First-principles data

We ran DFT (r2SCAN) on nitrogen in an interstitial position in Al3Sc (Pm-3m) (remark: not checked against measurements) and found that its formation energy relative to that of N's most stable site (extreme Al-rich limit, where a native defect costs no energy) is 0.23 eV, its formation energy relative to that of N's most stable site (extreme Sc-rich limit, where a native defect costs no energy) is 0.00 eV and its formation energy relative to that of N's most stable site (chemical potentials midway between their two extremes) is 0.00 eV. We ran r2SCAN ΔSCF on r2SCAN+rVV10 geometries on a surface O atom (bonded to Hf, and to Hf of the adsorbate; accepting an H bond from O; level with the adsorbate-free surface's top heavy atom) beside the adsorbed product of the step O-Hf(C5H5)(NMe2)2* + O3 → O-Hf(NMe2)2(C5H5O3)* (earlier: HfCp(NMe2)3 binds at O-H and loses NMe2 as HNMe2) on (-111)-oriented monoclinic HfO2 after surface hydroxylation (2.3 × 10¹⁴ terminal and 2.3 × 10¹⁴ bridging OH groups/cm²) (0.76 nm⁻² coverage) (remark: its lab check passed, but had no case like this; the product may have lower forms) and found that its core-level O 1s binding energy (from the vacuum level of the adsorbate-free surface, calibrated to one measured line) is 535.02 eV, its core-level O 1s binding-energy shift (relative to the substrate's own line) is -0.19 eV, its initial-state part of the O 1s shift (relative to the substrate's own line) is -0.16 eV and its final-state (screening) part of the O 1s shift (relative to the substrate's own line) is -0.03 eV. We ran r2SCAN+rVV10 on a vacuum-separated Hf0.5Zr0.5O2 (112) slab containing 8 cation planes and constructed from the tetragonal structure (space group P42/nmc) (alternating Hf/Zr planes, 2 F substituting for each of 3 O per 37 Å² per side, indexed to a 3.6 × 3.6 × 5.2 Å cell) (remark: not checked against measurements; the film left that phase as it relaxed, and what it became depends on the search) and found that its mean bond length of F bound to 3 cations (inside the film) is 2.29 Å and its mean Bader charge of F bound to 3 cations (inside the film) is -0.81 e. When Ge–Si oxidation by H2O2(aq) in SiGe modeled as the GeH(SiH3)F-SiH3 cluster (stepwise oxidation mechanism, 3 additional explicit waters, etchant concentration 1 mol/L) is calculated with LC-ωPBE-D3(BJ)/SMD//B3LYP-D4 (remark: this method missed its lab check), the Gibbs energy of the reactant complex relative to the separated reactants (25 °C) is 24.8 kJ/mol, the Gibbs energy of the first intermediate relative to the separated reactants (with the bond whole, 25 °C) is 86.7 kJ/mol, the Gibbs energy of the second intermediate relative to the separated reactants (with the bond broken and nothing in its place, 25 °C) is 94.6 kJ/mol, the Gibbs energy of the third transition state relative to the separated reactants (Ge-O forms, O-O breaks and 2 H transfers, 25 °C) is 127.0 kJ/mol and the Gibbs energy of the product complex relative to the separated reactants (25 °C) is -419.4 kJ/mol. We ran DFT (LDA) on antiparallel bilayer PtS2 with AbC AcB stacking (out-of-plane pressure of 8 GPa, stacking labeled bottom to top, anions in uppercase) (remark: not checked against measurements) and found that its interlayer spacing between the facing atomic planes is 2.200 Å, its electrostatic potential step (vacuum above minus below) is 199.7 mV, its interlayer shear mode of rigid layers is 35.9 cm-1, its interlayer breathing mode of rigid layers is 66.5 cm-1 and its mean electrostatic potential at the upper layer's atoms minus the lower's is 183.7 mV. When CHCHO/Ir(111) is calculated with rev-vdW-DF2 (remark: this method missed its lab check), the formation energy (against CH4(g), H2O(g) and H2(g)) is 1.96 eV. When diffusion of the Ge interstitial or interstitialcy along the Σ5 (210)[001] symmetric tilt grain boundary in diamond-cubic Si (net charge 0 e) is calculated with DFT-PBEsol (remark: not checked against measurements), the segregation energy from the same defect in bulk Si (negative if bound) is -1.27 eV. We ran HISS on the N_O defect in a-In-Ga-Zn-O with a cation ratio of In:Ga:Zn = 1:4:1 (site mean, EF set to the CBM, μ values = ½E(N2) and ½E(O2)) (remark: a learned potential made the glass; not checked against measurements, and a related check on crystals missed; a single hole may be bound too weakly) and found that its formation energy (charge 0) is 4.73 eV. We ran HSE06 on r2SCAN geometries on an O vacancy (charge +1; the missing O was bonded to 2 Ga and 1 Zn; nearest metals Ga at 1.6 Å, Ga at 1.8 Å, Zn at 2.0 Å, Zn at 3.1 Å and Ga at 3.7 Å) in amorphous InGaZnO4 of low density (5.24 g/cm³) (remark: not checked against measurements; a learned potential made the glass; this form is never the stable one in HSE06) and found that its standard deviation of the whole ESR pattern from In, Ga and H hyperfine splittings is 44.0 mT, its standard deviation of the whole ESR pattern from In, Ga and H hyperfine splittings (without the nucleus that adds most) is 24.7 mT and its participation ratio of the spin (as a share of a cell of about 170 atoms) is 0.046. When H in place of O at the 180° domain wall on (010) in polar orthorhombic (Pca21) HfO2 (with the tetragonal pattern kept and the polar layers in register, charge +1, defect at (0.25, 0.25, 0.25) of the non-polar parent's cell, 4-fold O site, one defect per 53 Å² of wall, wall moving with oxygen staying in its cation tetrahedron) is calculated with r2SCAN+rVV10 (remark: not checked against measurements; uncorrected for its images' field, which can attract the wall), the barrier for the wall to step through the defect (easier direction) is 0.076 eV, the barrier for the wall to step through the defect (harder direction) is 0.447 eV, the highest overall climb for the wall to pass the defect (easier direction) is 0.724 eV and the highest overall climb for the wall to pass the defect (harder direction) is 0.725 eV. When Mo(CO)6* + O* → Mo(CO)5* + CO2* on Mo(111) is calculated with optB88-vdW//rev-vdW-DF2 (remark: the same calculation in rev-vdW-DF2 missed its lab check; a lower minimum lies just before the saddle), the activation barrier from the separately adsorbed reactants is 1.34 eV. We ran PBE0-D3(BJ)/SMD//B3LYP-D4 with no outer waters on the aqueous equilibrium [MoO3(OH)]⁻ + C3H4O4 ⇌ [MoO2(C3H2O4)(OH)(H2O)]⁻ (ligand, in any protonation state: malonate) (remark: not checked against measurements, and ωB97M-V/SMD's mean absolute error on binding constants is 8.1 log units) and found that its log10 of the equilibrium constant at 25 °C is -0.2. When the reaction Ni(acac)* → Ni* + acac* on Al/Ni-terminated NiAl(110) precovered with 12.8 Al per nm² (0.94 nm² cell, acac: acetylacetonate) is calculated with r2SCAN+rVV10//rev-vdW-DF2 (remark: this method puts whole depositions too far uphill; an adsorbed state may be short-lived; the surface itself rearranges), the reaction energy (each species adsorbed separately) is -0.95 eV. When the gas-phase electron–RuOF4 collision process yielding the RuOF3⁺ fragment ion, a neutral F atom and 2 free electrons is calculated with B2GP-PLYP-D3(BJ)//ωB97X-D3(BJ) (remark: not checked against measurements), the thermochemical threshold energy at 0 K is 13.91 eV. When Zn in place of one Si atom 2.1 Å below the Ru/Si-terminated CsCl-type RuSi(110) surface is calculated with rev-vdW-DF2 (remark: this method missed its lab check on pure metals), the substitution energy (Zn taken from solid Zn, Si returned to solid Si) is 1.05 eV and the segregation energy (from the like site 4.2 Å deep, negative if this site is favored) is 0.29 eV. We ran optB88-vdW//rev-vdW-DF2 on the reaction Ru(tmm)(CO)* → Ru(CO)* + tmm* on Al-terminated RuAl(100) (tmm: trimethylenemethane) (remark: the same calculation in rev-vdW-DF2 missed its lab check; DFT didn't follow the whole path; an earlier saddle may be higher) and found that its activation barrier from the adsorbed reactant is 0.77 eV. We ran ωB97M-V//ωB97X-D3(BJ) on the appearance of Cl⁺ from gaseous CCl2I under electron impact (co-products: CClI + 2 e⁻) (remark: not checked against measurements) and found that its thermochemical threshold energy at 0 K is 16.02 eV. When the asymmetric 48.2° grain boundary (5 -7 1)/(-1 -1 1) (Σ15) in fluorite AuAl2 is calculated with PBEsol + Landauer transport (remark: the same calculation in r2SCAN missed its lab check on pure metals' clean boundaries), the specific resistance is 1.40 fΩ m², the mean electron reflection probability (incident from the (5 -7 1) grain) is 50.0 %, the mean electron reflection probability (incident from the (-1 -1 1) grain) is 52.2 % and the Landauer conductance per area is 0.3659 ×10¹⁵ S/m². We ran r2SCAN on HSE06 geometries on interstitial N in bixbyite In2O3 (Ia-3) (charge +1, spin 1, about C1 symmetry) and found that its net spin on all the In atoms is 0.06 electrons, its net spin on all the N atoms is 1.10 electrons and its net spin on all the O atoms is 0.84 electrons. When the reaction Rh(CH3NC(CH2)NCH3)(CO)2* → Rh(CO)2* + CH3NC(CH2)NCH3* on Si-terminated MnP-type RhSi(011) (axes b < a < c) is calculated with harmonic transition-state theory on rev-vdW-DF2 (remark: this method missed its lab check on barriers), the log10 of the forward rate constant in s⁻¹ (200 °C) is 10.0, the log10 of the forward rate constant in s⁻¹ (300 °C) is 10.5, the log10 of the forward rate constant in s⁻¹ (400 °C) is 11.0 and the log10 of the backward rate constant in s⁻¹ (300 °C, per site at unit coverages) is 7.6. We ran r2SCAN+rVV10 on aluminum-site titanium in ordered In0.75Al0.25As (P-43m) (ordered alloy) and found that its unpaired electrons (charge +1) is 0.0, its unpaired electrons (charge 0) is 1 and its local moment on the Ti atom (charge 0, in its PAW sphere) is 0.87 μB. We ran rev-vdW-DF2 on r2SCAN+rVV10 geometries on one Zn atom on free-standing graphene with a four-atom hole (one C and its three neighbours) whose 6 rim atoms each carry one H (remark: not checked against measurements) and found that its barrier to pass through the sheet from where it lands is 1.56 eV. We ran RPBE on r2SCAN+rVV10 geometries on Zn single atom + 21.8° 5/7 tilt GB (N-N bonds) in free-standing h-BN monolayer (remark: not checked against measurements) and found that its barrier to pass through the sheet from where it lands (from above) is 3.16 eV and its barrier to pass through the sheet from where it lands (from below) is 3.16 eV. When gaseous Ti(vinyl)4 (name: tetravinyltitanium) is calculated with ωB97M-V//ωB97X-D3(BJ), the change in the cation's energy on relaxing from the neutral's geometry (the cation is rearranged) is -4.50 eV and the change in the anion's energy on relaxing from the neutral's geometry is -0.56 eV. When the gas-phase dissociative electron attachment e⁻ + Zr(allyl)Cl3 → ZrCl3 + allyl⁻ is calculated with B2GP-PLYP-D3(BJ)//ωB97X-D3(BJ) (remark: not checked against measurements), the thermochemical threshold energy at 0 K is 2.38 eV. We ran ωB97M-V//ωB97X-D3(BJ) on the electron-induced cleavage of a free HfCl2(NH2)2 molecule into neutral HfCl2(NH2), the NH2⁺ fragment ion and 2 outgoing electrons (remark: not checked against measurements) and found that its thermochemical threshold energy at 0 K is 15.74 eV. When pristine monolayer hexagonal BN (h-BN), free-standing, with a single iron atom on it (at the saddle point for penetration through the sheet) is calculated with r2SCAN+rVV10, the deformation energy of the sheet is 10.51 eV. We ran r2SCAN + a Boltzmann size-effect model on MoIr3 (P63/mmc) ((0001) top surface, current along [11-20], single crystal with fully diffuse surfaces) (remark: not checked against measurements; its bulk resistivity comes from a calculation that missed its lab check) and found that its thin-film resistivity at 295 K (5 nm thick) is 20.8 μΩ cm, its thin-film resistivity at 295 K (10 nm thick) is 18.0 μΩ cm and its thin-film resistivity at 295 K (20 nm thick) is 16.5 μΩ cm. We ran PBEsol on r2SCAN geometries on Bi_Ta substitutional defect in amorphous TaN (averaged over the different sites) (remark: not checked against measurements; a learned potential made the glass; some hops end in hardly any well; only 1 site gave a value; sites were chosen for an easy hop of the host's atom) and found that its barrier to hop into a neighbouring Ta vacancy is 0.40 eV. We ran HISS on a zinc vacancy in ZnO (total magnetic moment 3 μB for q = +1 and 2 μB for q = 0) (remark: this method missed its lab check) and found that its transition level above valence band (+1/0) is 0.87 eV and its transition level below conduction band (+1/0) is 2.59 eV. We ran rev-vdW-DF2//r2SCAN+rVV10 on the reaction [CH2O3S]H* + RuO4 → [CH2O3S]ORuO2(OH)* at a full inhibitor layer of methanesulfonic acid (bound by MeSO3H + NH2* → CH3SO3* + NH3; 3.4 per nm²), less one molecule per cell, on amorphous Si3N4 film surface with NH2 and NH site densities of 4.3 and 4.3 nm⁻², respectively (lateral cell area: 1.16 nm²) (remark: not checked against measurements; an unconfirmed saddle; its edge-sharing tetrahedra may be unusually reactive; one patch of a glass that a learned potential made; the slab has a lower form) and found that its transition-state energy (relative to the separated reactants) is 0.75 eV and its activation barrier (from the adsorbed state) is 1.33 eV. When MoO2Cl2 adsorbed on a full inhibitor layer of acetic acid (bound by AcOH → C2H3O2* + ½ H2; 5.6 per nm²) on clean TiN (100) facet (lateral cell area: 1.78 nm²) is calculated with r2SCAN+rVV10 (remark: the adsorbed precursor is ionized, so this holds only at about one per cell), the shortest distance from the molecule's O to an inhibitor's H is 2.37 Å, the height of the precursor's Mo above the undisturbed layer's top heavy atom is 2.3 Å and the net Bader charge of the adsorbed molecule is -0.53 e.